{"formula": "HfZr5Rh4Cu2", "sg": "I4mm", "case": "+4.5% biaxial strain in the (110) plane, other dimensions held", "xc": "DFT (r2SCAN)", "average nearest-neighbor distance ⟨d_NN⟩ [Å]": 2.878, "shortest Cu–neighbor distance in the first coordination shell [Å]": 2.850, "maximum first-shell bond length around copper [Å]": 3.531}
{"formula": "tetragonal Ga2InN3", "sg": "#119", "case": "+3% axial strain along [001] at fixed cross-section", "xc": "DFT (r2SCAN)", "average nearest-neighbor distance ⟨d_NN⟩ [Å]": 2.015, "shortest N–neighbor distance in the first coordination shell [Å]": 1.985, "maximum first-shell bond length around nitrogen [Å]": 2.160}
{"formula": "orthorhombic MoBiN3", "sg": "#26", "case": "lattice fixed to that of YMoN3", "xc": "hybrid DFT (HSE06)", "average nearest-neighbor distance ⟨d_NN⟩ [Å]": 1.899, "⟨d_NN⟩ (Bi site, 8-fold coordination) [Å]": 2.565}
{"formula": "rhombohedral Mo2VTiO6", "sg": "#146", "case": "under biaxial strain of +3.6% in the (0001) plane", "xc": "DFT (r2SCAN)", "remark": "doubtful: two programs disagree under PBEsol", "average nearest-neighbor distance ⟨d_NN⟩ [Å]": 2.028, "shortest O–neighbor distance in the first coordination shell [Å]": 1.998, "maximum first-shell bond length around oxygen [Å]": 2.114, "out-of-plane strain ε_⊥ for the (0001) orientation [%]": -5.558}